Task: estimate the r²SCAN result for brittle cleavage on a (100) plane containing an interstitial hydrogen layer in cubic Mo (Im-3m, no. 229) (Γ_H = 2.52 nm⁻² (1 per 4 primitive 2D cells), cell charge q = 0, cleaved between atomic planes spaced by 1.58 Å) (remark: r2SCAN probably overstates the clean faces' magnetism).
Answer: change in relaxed work of separation per H atom (bulk-to-surface segregation energy, negative if embrittling) -1.42 eV and relative shift of the relaxed separation work from the pure-crystal value -8.4 %